First-principles data

According to LDA, Y3MnAl3SiGe in P-6 has a mixing enthalpy with respect to P$\bar{6}$2m Y$_{3}$MnAl$_{3}$Si$_{2}$ and P$\bar{6}$2m Y$_{3}$MnAl$_{3}$Ge$_{2}$ of 0.181 meV per atom.